Simulation summary

We ran HSE06 on r2SCAN geometries on a Zn atom (neighbours O at 1.92, 2.01 and 2.02 Å; H at 1.74 Å; nearest metal Zn at 2.60 Å; 1.74 Å from the defect) at an O vacancy holding one H (charge -1; as H on metal; the missing O was bonded to 1 Ga and 3 Zn; nearest metals Zn at 1.3 Å, Ga at 1.7 Å, Zn at 2.0 Å, Zn at 2.1 Å and Zn at 3.2 Å) in Ga-Zn-O in the amorphous phase (Ga:Zn at. ratio 1:2) (remark: such values missed their lab check; a learned potential made the glass; it may ionize in a larger cell; metals trap two of the electrons, and in HSE06 such forms are almost never as stable as charge +1) and found that its zinc-67 quadrupolar coupling C_Q is -18.3 MHz and its η (EFG) is 0.85.